Computed values

rev-vdW-DF2 gives intermetallic MoNi<sub>3</sub> [Pm-3m] (remark: doubtful: it includes the strain energy of another functional's geometry) a ΔE<sub>f</sub> of 0.1 eV per atom. DFT (LDA) predicts that Rh<sub>2</sub>IrCoMo<sub>2</sub>Ta<sub>2</sub> [Pmmm] (m/n superlattice, m = 1, n = 1) (remark: doubtful: it includes the strain energy of another functional's geometry) has a ΔE<sub>f</sub> of -0.3 eV per atom. MACE-MPA-0 (machine-learned potential) predicts that intermetallic Ni<sub>2</sub>Pd<sub>2</sub>Au [Pmmm] (m/n superlattice, m = 1, n = 1) has a ΔE<sub>f</sub> of 0.0 eV per atom. r2SCAN+rVV10 gives intermetallic TaNb<sub>3</sub>Co<sub>2</sub>Ni<sub>2</sub> [Cm] (m/n superlattice, m = 2, n = 2) a ΔE<sub>f</sub> of 0.0 eV per atom. DFT-PBEsol gives intermetallic ZrScAl [P3m1] (m/n superlattice, m = 4, n = 4) a ΔE<sub>f</sub> of -0.3 eV per atom. DFT (r2SCAN) gives BiGd<sub>4</sub>SbO<sub>4</sub> [P4/mmm] (m/n superlattice, m = 1, n = 1) a ΔE<sub>f</sub> of -2.9 eV per atom. DFT-PBEsol predicts that intermetallic HfZrCu<sub>2</sub>Ga<sub>2</sub> [P-6m2] (m/n superlattice, m = 2, n = 2) has a ΔE<sub>f</sub> of -0.4 eV per atom. DFT-PBEsol predicts that intermetallic Pd<sub>2</sub>AgSn [Fm-3m] has a ΔE<sub>f</sub> of -0.4 eV per atom.